Calculated properties

Task: estimate the r²SCAN with spin-orbit coupling result for LiTl2CuSiTe4 [Ima2].
Answer: spin splitting at the top of the valence band with the r2SCAN meta-GGA 3 meV, CB-edge spin splitting Δc from r2SCAN 0.000 meV, CBM k-linear spin-splitting strength (r2SCAN+SOC) 0.13 eV Å, relative weight of the Rashba component in the r2SCAN conduction-band-edge spin texture 100 % and single-axis share of the spin texture at the conduction band minimum in r²SCAN 50 %

Task: estimate the r²SCAN with spin-orbit coupling result for triclinic Sb2Si3S6 [P-1].
Answer: spin splitting at the top of the valence band with the r2SCAN meta-GGA 0.000 meV, VBM k-linear spin-splitting strength (r2SCAN+SOC) 0.00 eV Å, r2SCAN Rashba fraction of the VBM spin texture 0.00 %, CB-edge spin splitting Δc from r2SCAN 0.000 meV and CBM k-linear spin-splitting strength (r2SCAN+SOC) 0.00 eV Å